Calculated properties

Formula; Case; Theory; Remark; Result
reaction C6H6* → CHCHCHCHCHCH* on Cu(111); -; r2SCAN+rVV10//rev-vdW-DF2; the same calculation in rev-vdW-DF2 missed its lab check; "activation barrier from the adsorbed reactant 1.85 eV; energy of the transition state relative to the gas-phase reactant 1.04 eV"
monoclinic HfO2, space group P21/c, with Ca on 3.12% and Nb on 6.25% of cation sites; stress-free, one quasi-random Hf29Nb2CaO64 cell; HSE06 hybrid DFT; -; "mean static permittivity (at fixed strain) 18.0; lowest principal static permittivity (at fixed strain) 14.8; middle principal static permittivity (at fixed strain) 18.6; highest principal static permittivity (at fixed strain) 20.5"
the reaction AlHCl* → AlH* + Cl* on Al/Rh-terminated RhAl(110); -; harmonic transition-state theory on optB88-vdW//rev-vdW-DF2; "the same calculation in rev-vdW-DF2 missed its lab check on barriers; a bond is so stretched that an adsorbate may be little more than its pieces"; "log10 of the forward rate constant in s⁻¹ (200 °C) 4.4; log10 of the forward rate constant in s⁻¹ (300 °C) 5.8; log10 of the forward rate constant in s⁻¹ (400 °C) 6.8"
reaction MoO(acac)2(OH)* → MoO2(acac)2* + H* on Mo(321); acac: acetylacetonate; optB88-vdW//rev-vdW-DF2; this method puts whole depositions too far uphill; reaction energy (each species adsorbed separately) 0.09 eV
α-cristobalite-type SiO2(101) with a surface NH2 concentration of 4.9 × 10¹⁸ m⁻²; "surface Si atom (bonded to 4 O; 3.0 Å below the surface's top heavy atom; one of 4 alike)"; HSE06 ΔSCF on r2SCAN+rVV10 geometries; "its lab check passed, but had no case like this; one of several forms of this termination; the surface is metastable, as it has a lower form"; core-level Si 2p3/2 binding energy (from the vacuum level, calibrated to one measured line) 106.99 eV
gas-phase reaction AlEt2Cl → AlHEtCl + C2H4; -; r2SCAN-D4//PBE0-D3(BJ); not checked against measurements; reaction enthalpy at 298 K 131.4 kJ/mol
freestanding (010)-oriented HfO2 thin film 6 cation layers thick, cut from the ferroelectric orthorhombic Pca2_1 phase; polar axis c, 1×2 cell, bare; r2SCAN+rVV10; "not checked against measurements; the k-mesh can miss a band edge"; electron affinity (from the bulk band edge, mean of both faces) 2.85 eV
the reaction RuH(PF2)2(PF3)* → Ru(PF2)2(PF3)* + H* on Ru(0001); -; rev-vdW-DF2; "this method puts whole depositions too far uphill; a ligand is bound by another atom than usual"; reaction energy (each species adsorbed separately) -0.20 eV